## Al₂O₃(0001) (α phase, clean surface), surface Al atom (bonded to 3 O, and to Cl of the adsorbate; 0.3 Å above the adsorbate-free surface's top heavy atom; one of 3 alike) beside intact adsorbed NbCl5, adsorbed at a surface density of 0.73 × 10¹⁴ per cm²
HSE06 ΔSCF on r2SCAN+rVV10 geometries results
remark: its lab check passed, but had no case like this; its calibration, in a metal, may not carry over; at best metastable, as a reacted form is lower
core-level Al 2p3/2 binding energy (from the vacuum level of the adsorbate-free surface, calibrated to one measured line): 78.84 eV